Computed values

Compound	Space group	Case	Theory	Result
Ir2Zn2B	P4/mbm, no. 127	neutral iridium vacancy (V_Ir), calculated in a cell of 40 atoms	SOGGA	average DOS within approximately ±0.4 eV of the Fermi level 0.324 states/eV per atom
Hf8C2N3	C2/m, no. 12	neutral nitrogen vacancy (V_N) (site 1 of 2), calculated in a cell of 26 atoms	r²SCAN	average DOS within approximately ±0.4 eV of the Fermi level 0.463 states/eV per atom
NiCu5Al6	Cmmm, no. 65	neutral aluminum vacancy (V_Al) (next to 6 Al, 6 Cu and 2 Ni), calculated in a cell of 36 atoms	GGA-PBEsol	average DOS within approximately ±0.4 eV of the Fermi level 0.243 states/eV per atom
Ba6Ag5Ga	C2/m, no. 12	neutral silver vacancy (V_Ag) (site 3 of 3), calculated in a cell of 24 atoms	r²SCAN	average DOS within approximately ±0.4 eV of the Fermi level 0.790 states/eV per atom
Ni7Au2	P-31m, no. 162	platinum-on-nickel substitution (Pt_Ni) (next to 6 Au and 6 Ni), 1 out of 21	DFT-LDA	average DOS within approximately ±0.4 eV of the Fermi level 1.528 states/eV per atom; DOS spin polarization near EF -62.54 %; maximum spin magnetic moment on a single atom 0.643 μ_B
TaW4MoN6	P3m1, no. 156	neutral nitrogen vacancy (V_N) (site 3 of 6), calculated in a cell of 48 atoms	r²SCAN	average DOS within approximately ±0.4 eV of the Fermi level 0.608 states/eV per atom
MgSc2Br6	C2/m	-	r2SCAN+D3(BJ)	average DOS within approximately ±0.4 eV of the Fermi level 0.494 states/eV per atom
Hf3C2Si	P63/mmc, no. 194	neutral hafnium vacancy (V_Hf) (6-fold site), calculated in a cell of 36 atoms	GGA-PBEsol	average DOS within approximately ±0.4 eV of the Fermi level 0.253 states/eV per atom